Calculated properties

We ran PET-OMat-S (machine-learned potential) on monoclinic Ni3Si4 (C2/m, monoclinic) and found that its atomic volume is 13.0 Å³ per atom.
We ran PBEsol on Lu incorporated on the Y sublattice (LuY) in hexagonal CuY2As2 (P63/mmc, hexagonal) (1 in every 12 substituted) and found that its substitution energy is 0.34 eV.
We ran v2-sregTM on the (10-10) surface plane of trigonal GaIn2As2Sb (P-3m1, trigonal) (13.6 Å thick) and found that its electron work function is 4.59 eV.
When a neutral O vacancy (VO) in trigonal GaIrBaO6 (P312, trigonal) (27-atom supercell) is calculated with vdW-DF2, the DOS within ~0.4 eV of E_F is 0.509 states/eV per atom.
When Te incorporated on the Se sublattice (TeSe) (site 3 of 3) in trigonal GaIn5Se3S3 (P3m1, trigonal) (dopant: Te, 16.7%) is calculated with DD-r2SCANH+SOC, the calculated width of the largest electronic gap close to E_F is 0.600 eV and the calculated energy separation between the highest filled and lowest empty states is 0.600 eV.
We ran r2SCAN+rVV10 on Zr3Al2O (P4132) and found that its formation energy from the elements is -1.36 eV atom⁻¹.
When the (0 0 1) surface plane of monoclinic In4CuAg2 (C2/m, monoclinic) (16.2 Å thick) is calculated with HSE12s, the DOS within ~0.2 eV of E_F is 0.386 states/eV per atom.
We ran r2SCAN+SOC on trigonal Pb2MgS3 (P-3m1, trigonal) and found that its orientationally averaged effective hole mass (harmonic average) is 0.214 m₀.
We ran HSE06 on hexagonal BeNaP (P63/mmc, hexagonal) and found that its calculated width of the largest electronic gap close to E_F is 2.265 eV and its calculated energy separation between the highest filled and lowest empty states is 2.265 eV.
When NiAs-type CuSn (P63/mmc, hexagonal) is calculated with HSEsol, the calculated energy gap is 0.00 eV.
We ran rMS-RPBEl on hexagonal MoCoP2 (P63/mmc, hexagonal) and found that its DOS within ~0.4 eV of E_F is 0.394 states/eV per atom.
When hexagonal Ti4C3Ge (P63/mmc, hexagonal) is calculated with AM05 (remark: doubtful: it includes the strain energy of another functional's geometry), the formation energy from the elements is -0.95 eV atom⁻¹.
We ran r2SCAN on a (100) film of Mg3Si2 (approximately 8 Å thick) and found that its calculated energy gap is 0.00 eV.
When Ta3NbV6Si6 (Amm2) is calculated with r2SCAN, the formation energy from the elements is -0.64 eV atom⁻¹.
We ran PBEsol+DMFT on ZrNiInSe3 (Cmcm) and found that its largest paramagnetic-state d-shell local moment at long times is 0.364 Bohr magnetons and its largest instantaneous d-shell magnetic moment is 1.042 Bohr magnetons.
When Si2CSn (Ama2) is calculated with PET-OMAD-S (machine-learned potential), the K_0 is 96 GPa.
When S incorporated on the O sublattice (SO) (site 2 of 8) in monoclinic Hf4CaSr3O12 (Pm, monoclinic) (1 in every 24 substituted) is calculated with RS-DDH, the calculated width of the largest electronic gap close to E_F is 5.890 eV and the calculated energy separation between the highest filled and lowest empty states is 5.890 eV.
When Zr2TaSiC4 (P3m1) is calculated with PBEsol, the DOS within ~0.2 eV of E_F is 0.385 states/eV per atom, the Hill shear modulus is 50.62 GPa, the isotropic Young's modulus in the Voigt–Reuss–Hill (VRH) scheme is 138.2 GPa, the c11 is 258.2 GPa, the c12 is 115.5 GPa and the c13 is 122.0 GPa.
When V6MoRu (P4/mmm) is calculated with PBEsol, the DOS within ~0.4 eV of E_F is 1.020 states/eV per atom.
We ran PBEsol on the (0 1 0) surface plane of monoclinic CdAuKS2 (P2/c, monoclinic) (21.4 Å thick) and found that its electron affinity is 2.93 eV.
When monoclinic GaIn3Te2Se2 (Pm, monoclinic) is calculated with LDA (remark: doubtful: the gap is so narrow that the bands may be inverted), the orientationally averaged effective hole mass (harmonic average) is 0.119 m₀.
We ran r2SCAN on InGa4PAs4 (Imm2) and found that its calculated energy gap is 0.84 eV.
We ran LDA on Mg incorporated on the In sublattice (MgIn) in cubic Bi4InBa (F-43m, cubic) (1 in every 4 substituted) (remark: doubtful) and found that its DOS within ~0.4 eV of E_F is 0.605 states/eV per atom.
When a sheet of trigonal SnSiTe3 (P-31m, trigonal) (1L) is calculated with HSE06 (remark: doubtful), the electron affinity is 4.91 eV.
When ZrNiGe2 (P4/nmm) is calculated with vdW-DF3-opt1, the DOS within ~0.4 eV of E_F is 0.650 states/eV per atom.
When Ru incorporated on the vanadium sublattice (Ru_V) (site 1 of 3) in monoclinic V5S8 (C2/m, monoclinic) (1 in every 10 substituted) is calculated with HSE06 (remark: doubtful: it includes the strain energy of another functional's geometry), the substitution energy is 1.62 eV.
We ran r2SCAN on Si incorporated on the Cu sublattice (SiCu) (site 1 of 2) in orthorhombic Cu3BaO4 (Cmmm, orthorhombic) (1 in every 12 substituted) and found that its cell parameter a is 5.553 Å, its b lattice parameter is 10.97 Å, its unit-cell edge length c is 3.948 Å, its average distance from the dopant site to its 4 nearest neighbors is 1.699 Å and its ΔV_atom/V_atom is 0.634 %.
We ran HSE06 on Pb incorporated on the Al sublattice (PbAl) in hexagonal AlTi4N3 (P63/mmc, hexagonal) (dopant: Pb, 12.5%) and found that its calculated energy separation between the highest filled and lowest empty states is 0.000 eV.
We ran HSE06 on the (0 1 0) surface plane of monoclinic Ge3Se4 (C2/m, monoclinic) (3.7 Å thick) and found that its calculated energy gap is 0.00 eV.
When a sheet of rhombohedral Sc2CF2 (R-3m, rhombohedral) (2 monolayers) is calculated with HSE06+D3, the mean NN distance is 2.212 Å, the thickness between the outermost atoms is 12.01 Å and the average interlayer spacing is 7.224 Å.
When monoclinic SnGeSi5C3 (Cm, monoclinic) is calculated with PBEsol, the formation energy from the elements is 0.26 eV atom⁻¹.
When the (11-20) surface plane of rhombohedral LuCa2SbO6 (R-3, rhombohedral) (11.4 Å thick) is calculated with PBEsol+D3 (remark: doubtful: it includes the strain energy of another functional's geometry), the surface energy per unit area is 1.54 J/m2.